First-principles data

Compound  Space group  Functional  r²SCAN energy gap with spin-orbit interaction [eV]
strontium lanthanum aluminate  #107  r2SCAN+SOC  3.51